DFT results

Formula; System; Functional; Remark; Harmonic O–H stretch wavenumber [cm^-1]; O–H bond length [Å]; Bader atomic charge of H [e]
interstitial H in amorphous InGaZnO4; charge +1, as a hydroxyl whose O is bonded to Zn at 1.93 Å, In at 2.13 Å, Zn at 2.17 Å, with the next O 1.81 Å from H; r2SCAN; "a learned potential made the glass; this method's wavenumbers just missed their lab check"; 3469; 0.979; 0.61